First-principles data

[PBEsol] Pt3Pd2(100) surface [C2/m], 8.0 Å film: E_vac − E_F = 5.30 eV
[r2SCAN+rVV10] NiAgCu2(010) surface [P21/m], 6.6 Å film: E_vac − E_F = 4.40 eV